formula, theory, remark, total thermal conductivity (T = 600 K) [W m⁻¹ K⁻¹]
glassy W0.64B0.36, r2SCAN meta-GGA, a learned potential made the glass; this method failed its lab check, 9.62
glassy Ni0.64Si0.36, r2SCAN meta-GGA, a learned potential made the glass; some cells are partly ordered; this method failed its lab check, 10.0